r2SCAN+rVV10 gives Pmmn RuB2(110) on F-43m ZnS(100) a minimum atom–atom distance between film and substrate of 1.78 Å and an interface dipole Δ of -0.977 eV.